a-InGaZnO4 obtained at a quenching rate of 270 K ps⁻¹, O atom (bonded to 1 In and 2 Ga; 2.81 Å from the defect) at interstitial H (charge -1; as a hydroxyl; nearest metals Ga at 2.2 Å, In at 2.6 Å, In at 2.6 Å, Zn at 2.9 Å and In at 3.4 Å) by LAK on r²SCAN geometries (remark: such values missed their lab check; a learned potential made the glass; it may ionize in a larger cell; metals trap two of the electrons, and in HSE06 such forms are almost never as stable as charge +1) => ¹⁷O quadrupolar coupling constant C_Q 5.76 MHz